Computed values

We ran a collision-limit estimate on ωB97M(2)//PBE0-D3(BJ) on the gas-phase reaction InH2(OH) → InH(OH) + H (remark: not checked against measurements) and found that its log10 of an upper bound on the high-pressure rate constant in s⁻¹ (200 °C) is -15.6, its log10 of an upper bound on the high-pressure rate constant in s⁻¹ (300 °C) is -10.0 and its log10 of an upper bound on the high-pressure rate constant in s⁻¹ (400 °C) is -6.0.

We ran a collision-limit estimate on r2SCAN-D4//PBE0-D3(BJ) on the gas-phase reaction SiBr2 → SiBr + Br (remark: not checked against measurements) and found that its log10 of an upper bound on the high-pressure rate constant in s⁻¹ (200 °C) is -24.0, its log10 of an upper bound on the high-pressure rate constant in s⁻¹ (300 °C) is -17.0 and its log10 of an upper bound on the high-pressure rate constant in s⁻¹ (400 °C) is -12.1.

When the gas-phase reaction SnH3(OEt) → SnH3 + OEt is calculated with a collision-limit estimate on ωB97M(2)//PBE0-D3(BJ) (remark: not checked against measurements), the log10 of an upper bound on the high-pressure rate constant in s⁻¹ (200 °C) is -17.3, the log10 of an upper bound on the high-pressure rate constant in s⁻¹ (300 °C) is -11.0 and the log10 of an upper bound on the high-pressure rate constant in s⁻¹ (400 °C) is -6.5.

When the gas-phase reaction Ge(OH)4 → Ge(OH)3 + OH is calculated with a collision-limit estimate on r2SCAN-D4//PBE0-D3(BJ) (remark: not checked against measurements), the log10 of an upper bound on the high-pressure rate constant in s⁻¹ (200 °C) is -27.3, the log10 of an upper bound on the high-pressure rate constant in s⁻¹ (300 °C) is -19.3 and the log10 of an upper bound on the high-pressure rate constant in s⁻¹ (400 °C) is -13.7.

We ran a collision-limit estimate on ωB97M-V//PBE0-D3(BJ) on the gas-phase reaction SePh2 → SePh + Ph (remark: not checked against measurements) and found that its log10 of an upper bound on the high-pressure rate constant in s⁻¹ (200 °C) is -14.4, its log10 of an upper bound on the high-pressure rate constant in s⁻¹ (300 °C) is -8.5 and its log10 of an upper bound on the high-pressure rate constant in s⁻¹ (400 °C) is -4.3.

When the gas-phase reaction BF3(NMe3) → BF3 + NMe3 is calculated with a collision-limit estimate on PBE0-D3(BJ) (remark: not checked against measurements), the log10 of an upper bound on the high-pressure rate constant in s⁻¹ (200 °C) is 6.3, the log10 of an upper bound on the high-pressure rate constant in s⁻¹ (300 °C) is 8.4 and the log10 of an upper bound on the high-pressure rate constant in s⁻¹ (400 °C) is 9.9.

We ran a collision-limit estimate on CCSD(T)//PBE0-D3(BJ) on the gas-phase reaction ScCl2(hmds) → ScCl2 + hmds (hmds: bis(trimethylsilyl)amido) (remark: not checked against measurements) and found that its log10 of an upper bound on the high-pressure rate constant in s⁻¹ (200 °C) is -36.2, its log10 of an upper bound on the high-pressure rate constant in s⁻¹ (300 °C) is -26.2 and its log10 of an upper bound on the high-pressure rate constant in s⁻¹ (400 °C) is -19.2.

We ran a collision-limit estimate on PBE0-D3(BJ) on the gas-phase reaction Ru(Me-amd)2(CO)2 → Ru(Me-amd)(CO)2 + Me-amd (Me-amd: N,N'-dimethylacetamidinato) (remark: not checked against measurements) and found that its log10 of an upper bound on the high-pressure rate constant in s⁻¹ (200 °C) is -10.1, its log10 of an upper bound on the high-pressure rate constant in s⁻¹ (300 °C) is -4.5 and its log10 of an upper bound on the high-pressure rate constant in s⁻¹ (400 °C) is -0.6.

We ran a collision-limit estimate on PBE0-D3(BJ) on the gas-phase reaction Co(OAc)3 → Co(OAc)2 + OAc (remark: not checked against measurements; the functionals disagree widely) and found that its log10 of an upper bound on the high-pressure rate constant in s⁻¹ (200 °C) is 1.2, its log10 of an upper bound on the high-pressure rate constant in s⁻¹ (300 °C) is 4.7 and its log10 of an upper bound on the high-pressure rate constant in s⁻¹ (400 °C) is 7.2.

When the gas-phase reaction Pd(MeCp)2 → Pd(MeCp) + MeCp is calculated with a collision-limit estimate on ωB97M-V//PBE0-D3(BJ) (remark: not checked against measurements; unsure, as CCSD(T) disagrees; a ground state's spin is unsure), the log10 of an upper bound on the high-pressure rate constant in s⁻¹ (200 °C) is -4.3, the log10 of an upper bound on the high-pressure rate constant in s⁻¹ (300 °C) is 0.0 and the log10 of an upper bound on the high-pressure rate constant in s⁻¹ (400 °C) is 3.0.

When the gas-phase reaction GaMe2(acac) → GaMe(acac) + Me (acac: acetylacetonato) is calculated with a collision-limit estimate on ωB97M-V//PBE0-D3(BJ) (remark: not checked against measurements), the log10 of an upper bound on the high-pressure rate constant in s⁻¹ (200 °C) is -18.0, the log10 of an upper bound on the high-pressure rate constant in s⁻¹ (300 °C) is -11.6 and the log10 of an upper bound on the high-pressure rate constant in s⁻¹ (400 °C) is -7.1.

We ran a collision-limit estimate on CCSD(T)//PBE0-D3(BJ) on the gas-phase reaction BHCl2 → BCl2 + H (remark: not checked against measurements) and found that its log10 of an upper bound on the high-pressure rate constant in s⁻¹ (200 °C) is -31.6, its log10 of an upper bound on the high-pressure rate constant in s⁻¹ (300 °C) is -23.1 and its log10 of an upper bound on the high-pressure rate constant in s⁻¹ (400 °C) is -17.2.

We ran a collision-limit estimate on ωB97M-V//PBE0-D3(BJ) on the gas-phase reaction Pt(CO)3(CNMe) → Pt(CO)2(CNMe) + CO (CNMe: methyl isocyanide) (remark: not checked against measurements; at the collision or kT/h limit) and found that its log10 of an upper bound on the high-pressure rate constant in s⁻¹ (200 °C) is 13.0, its log10 of an upper bound on the high-pressure rate constant in s⁻¹ (300 °C) is 13.1 and its log10 of an upper bound on the high-pressure rate constant in s⁻¹ (400 °C) is 13.1.

When the gas-phase reaction Mg(tBu)Cl → MgCl + tBu is calculated with a collision-limit estimate on ωB97M-V//PBE0-D3(BJ) (remark: not checked against measurements), the log10 of an upper bound on the high-pressure rate constant in s⁻¹ (200 °C) is -3.9, the log10 of an upper bound on the high-pressure rate constant in s⁻¹ (300 °C) is 0.1 and the log10 of an upper bound on the high-pressure rate constant in s⁻¹ (400 °C) is 2.9.

When the gas-phase reaction AsCl2 → AsCl + Cl is calculated with a collision-limit estimate on ωB97M-V//PBE0-D3(BJ) (remark: not checked against measurements), the log10 of an upper bound on the high-pressure rate constant in s⁻¹ (200 °C) is -18.4, the log10 of an upper bound on the high-pressure rate constant in s⁻¹ (300 °C) is -12.4 and the log10 of an upper bound on the high-pressure rate constant in s⁻¹ (400 °C) is -8.2.

When the gas-phase reaction MoF2(OH)3 → MoF(OH)3 + F is calculated with a collision-limit estimate on PBE0-D3(BJ) (remark: not checked against measurements), the log10 of an upper bound on the high-pressure rate constant in s⁻¹ (200 °C) is -29.6, the log10 of an upper bound on the high-pressure rate constant in s⁻¹ (300 °C) is -21.4 and the log10 of an upper bound on the high-pressure rate constant in s⁻¹ (400 °C) is -15.7.

We ran a collision-limit estimate on CCSD(T)//PBE0-D3(BJ) on the gas-phase reaction BMe2(OiPr) → BMe(OiPr) + Me (remark: not checked against measurements) and found that its log10 of an upper bound on the high-pressure rate constant in s⁻¹ (200 °C) is -28.0, its log10 of an upper bound on the high-pressure rate constant in s⁻¹ (300 °C) is -19.9 and its log10 of an upper bound on the high-pressure rate constant in s⁻¹ (400 °C) is -14.2.

We ran a collision-limit estimate on CCSD(T)//PBE0-D3(BJ) on the gas-phase reaction SiCl2(NH2)2 → SiCl2(NH2) + NH2 (remark: not checked against measurements) and found that its log10 of an upper bound on the high-pressure rate constant in s⁻¹ (200 °C) is -32.4, its log10 of an upper bound on the high-pressure rate constant in s⁻¹ (300 °C) is -23.5 and its log10 of an upper bound on the high-pressure rate constant in s⁻¹ (400 °C) is -17.2.

When the gas-phase reaction [GeH2]2 → 2 GeH2 is calculated with a collision-limit estimate on CCSD(T)//PBE0-D3(BJ) (remark: not checked against measurements), the log10 of an upper bound on the high-pressure rate constant in s⁻¹ (200 °C) is -3.6, the log10 of an upper bound on the high-pressure rate constant in s⁻¹ (300 °C) is -0.1 and the log10 of an upper bound on the high-pressure rate constant in s⁻¹ (400 °C) is 2.4.

When the gas-phase reaction [InCl2(OH)]2 → 2 InCl2(OH) is calculated with a collision-limit estimate on r2SCAN-D4//PBE0-D3(BJ) (remark: not checked against measurements), the log10 of an upper bound on the high-pressure rate constant in s⁻¹ (200 °C) is -4.0, the log10 of an upper bound on the high-pressure rate constant in s⁻¹ (300 °C) is 0.3 and the log10 of an upper bound on the high-pressure rate constant in s⁻¹ (400 °C) is 3.3.

When the gas-phase reaction SnF4(OMe2) → SnF4 + Me2O is calculated with a collision-limit estimate on r2SCAN-D4//PBE0-D3(BJ) (remark: not checked against measurements), the log10 of an upper bound on the high-pressure rate constant in s⁻¹ (200 °C) is 7.8, the log10 of an upper bound on the high-pressure rate constant in s⁻¹ (300 °C) is 9.5 and the log10 of an upper bound on the high-pressure rate constant in s⁻¹ (400 °C) is 10.7.

We ran a collision-limit estimate on ωB97M(2)//PBE0-D3(BJ) on the gas-phase reaction Mo(cod)(CO)4 → Mo(cod)(CO)3 + CO (cod: 1,5-cyclooctadiene) (remark: not checked against measurements) and found that its log10 of an upper bound on the high-pressure rate constant in s⁻¹ (200 °C) is 1.0, its log10 of an upper bound on the high-pressure rate constant in s⁻¹ (300 °C) is 4.0 and its log10 of an upper bound on the high-pressure rate constant in s⁻¹ (400 °C) is 6.2.

We ran a collision-limit estimate on PBE0-D3(BJ) on the gas-phase reaction Hf(NMe2) → Hf + NMe2 (remark: not checked against measurements; spin-orbit coupling is treated only roughly) and found that its log10 of an upper bound on the high-pressure rate constant in s⁻¹ (200 °C) is -20.6, its log10 of an upper bound on the high-pressure rate constant in s⁻¹ (300 °C) is -14.1 and its log10 of an upper bound on the high-pressure rate constant in s⁻¹ (400 °C) is -9.6.

We ran a collision-limit estimate on ωB97M(2)//PBE0-D3(BJ) on the gas-phase reaction HfH(OMe)3 → Hf(OMe)3 + H (remark: not checked against measurements) and found that its log10 of an upper bound on the high-pressure rate constant in s⁻¹ (200 °C) is -18.4, its log10 of an upper bound on the high-pressure rate constant in s⁻¹ (300 °C) is -11.9 and its log10 of an upper bound on the high-pressure rate constant in s⁻¹ (400 °C) is -7.4.

When the gas-phase reaction [SrH2]2 → 2 SrH2 is calculated with a collision-limit estimate on ωB97M(2)//PBE0-D3(BJ) (remark: not checked against measurements), the log10 of an upper bound on the high-pressure rate constant in s⁻¹ (200 °C) is -9.0, the log10 of an upper bound on the high-pressure rate constant in s⁻¹ (300 °C) is -4.4 and the log10 of an upper bound on the high-pressure rate constant in s⁻¹ (400 °C) is -1.2.

When the gas-phase reaction Mo(CO)5(py) → Mo(CO)4(py) + CO (py: pyridine) is calculated with a collision-limit estimate on PBE0-D3(BJ) (remark: not checked against measurements), the log10 of an upper bound on the high-pressure rate constant in s⁻¹ (200 °C) is 1.3, the log10 of an upper bound on the high-pressure rate constant in s⁻¹ (300 °C) is 4.4 and the log10 of an upper bound on the high-pressure rate constant in s⁻¹ (400 °C) is 6.6.

We ran a collision-limit estimate on ωB97M(2)//PBE0-D3(BJ) on the gas-phase reaction Ti(OMe)3(OtBu) → Ti(OMe)2(OtBu) + OMe (remark: not checked against measurements) and found that its log10 of an upper bound on the high-pressure rate constant in s⁻¹ (200 °C) is -23.7, its log10 of an upper bound on the high-pressure rate constant in s⁻¹ (300 °C) is -16.1 and its log10 of an upper bound on the high-pressure rate constant in s⁻¹ (400 °C) is -10.7.

We ran a collision-limit estimate on r2SCAN-D4//PBE0-D3(BJ) on the gas-phase reaction GaCp → Ga + Cp (remark: not checked against measurements) and found that its log10 of an upper bound on the high-pressure rate constant in s⁻¹ (200 °C) is -20.7, its log10 of an upper bound on the high-pressure rate constant in s⁻¹ (300 °C) is -14.0 and its log10 of an upper bound on the high-pressure rate constant in s⁻¹ (400 °C) is -9.3.

We ran a collision-limit estimate on PBE0-D3(BJ) on the gas-phase reaction Ti(NMe2)3(NEt2) → Ti(NMe2)3 + NEt2 (remark: not checked against measurements) and found that its log10 of an upper bound on the high-pressure rate constant in s⁻¹ (200 °C) is -14.7, its log10 of an upper bound on the high-pressure rate constant in s⁻¹ (300 °C) is -8.7 and its log10 of an upper bound on the high-pressure rate constant in s⁻¹ (400 °C) is -4.5.

When the gas-phase reaction ReO3Cl → ReO3 + Cl is calculated with a collision-limit estimate on PBE0-D3(BJ) (remark: not checked against measurements), the log10 of an upper bound on the high-pressure rate constant in s⁻¹ (200 °C) is -27.7, the log10 of an upper bound on the high-pressure rate constant in s⁻¹ (300 °C) is -19.9 and the log10 of an upper bound on the high-pressure rate constant in s⁻¹ (400 °C) is -14.4.

When the gas-phase reaction HfI(OMe)3 → Hf(OMe)3 + I is calculated with a collision-limit estimate on ωB97M-V//PBE0-D3(BJ) (remark: not checked against measurements), the log10 of an upper bound on the high-pressure rate constant in s⁻¹ (200 °C) is -21.7, the log10 of an upper bound on the high-pressure rate constant in s⁻¹ (300 °C) is -14.6 and the log10 of an upper bound on the high-pressure rate constant in s⁻¹ (400 °C) is -9.7.

We ran a collision-limit estimate on ωB97M(2)//PBE0-D3(BJ) on the gas-phase reaction InCl3(OMe2) → InCl3 + Me2O (remark: not checked against measurements) and found that its log10 of an upper bound on the high-pressure rate constant in s⁻¹ (200 °C) is 6.3, its log10 of an upper bound on the high-pressure rate constant in s⁻¹ (300 °C) is 8.3 and its log10 of an upper bound on the high-pressure rate constant in s⁻¹ (400 °C) is 9.7.